DFT results

r²SCAN run on O vacancy with added H near the amorphous HfO2/amorphous In3GaZn2O8 interface, 0.0 Å from interface 2 on the amorphous HfO2 side (remark: one site in one model; one charge is only metastable; the glass itself may hold the carrier; the passivant doesn't stay bonded at the defect; includes a wider rearrangement of the stack; the same calculation in HSE06 missed its lab check) finished: +3/+1 CTL referenced to the VBM of amorphous In3GaZn2O8 = 1.88 eV
HISS run on an O vacancy near the interface of amorphous Al2O3 on amorphous In3GaZn2O8, 0.4 Å into the amorphous Al2O3 from interface 2, at a site bonded to 2 Al + 2 Zn (remark: one site in one model; a metastable level in HSE06; the same calculation in HSE06 missed its lab check) finished: +1/0 CTL referenced to the VBM of amorphous In3GaZn2O8 = 2.77 eV